Nb₂CAs MAX phase, Ge(As), 1/8 substitution by DFT (r2SCAN) => lattice constant a 3.337 Å, lattice constant c 11.91 Å, mean distance from the doped site to its 6 nearest neighbours 2.676 Å, change in volume per atom -0.098 %
ordered Cd₀.₅Zn₀.₅S₀.₇₅Te₀.₂₅ in No. 156 by DFT (r2SCAN) => lattice constant a 4.077 Å, lattice constant c 13.66 Å
ordered W₀.₂₅Mo₀.₇₅S₂ in No. 187, Br(S) (site 1 of 4), 12.5% Br-doped by PBE+D3(BJ) => lattice constant a 3.156 Å, lattice constant c 24.74 Å, mean distance from the doped site to its 3 nearest neighbours 2.681 Å, change in volume per atom 2.819 %
NbWS2Se2 in P3m1, Ta substituting for W, 1 in 4 by PBE+D3(BJ) => lattice constant a 3.309 Å, lattice constant c 12.30 Å, mean distance from the doped site to its 6 nearest neighbours 2.517 Å, change in volume per atom 1.129 %